clean (010)-oriented NiSi surface (Pnma convention, b shorter than a and c), surface Ni atom (bonded to 4 Si, and to N of the adsorbate; 0.4 Å above the adsorbate-free surface's top heavy atom) beside intact adsorbed HfCp(NMe2)3, adsorbate coverage of 0.44 per nm² by r²SCAN ΔSCF on r²SCAN+rVV10 geometries (remark: its lab check passed, but had no case like this; the thin slab distorts; the surface is metastable, as it has a lower form) → Ni 2p3/2 CLS relative to the substrate component -0.68 eV, initial-state Ni 2p3/2 chemical shift referenced to the substrate signal -0.59 eV, final-state contribution to the Ni 2p3/2 core-level shift relative to the substrate peak -0.09 eV